formula & space group & theory & remark & mixing energy relative to Cu8Ge and Ag8Ge in the I4/mmm structure [meV per atom] \\
\hline
Cu4Ag4Ge & I4/mmm, tetragonal & r2SCAN-L & doubtful: it includes the strain energy of another functional's geometry & 107.4 \\